Computed values

Compound & Symmetry & System & Functional & Remark & Result \\
\hline
trigonal C2SiTi & P3m1 & - & DFT (PBEsol) & doubtful & static relative permittivity 23.3 \\
half-Heusler ScNiBi & F-43m & - & DFT (PBEsol) & - & isotropic shear modulus μ (Hill approximation) 60.06 GPa; Hill-averaged Young's modulus 150.4 GPa; elastic constant C11 189.2 GPa; elastic constant C12 57.17 GPa; elastic constant C44 56.38 GPa; frequency of the highest optical mode at Γ in the computed cell 230.2 cm^-1 \\
HfZrC2 & I41/amd & - & r2SCAN meta-GGA & - & mean atomic volume 12.8 Å³ per atom \\
cubic Ba2InO6V & Fm-3m & using the Ba2InTaO6 cell parameters & mBJ & - & calculated electronic band gap 2.34 eV \\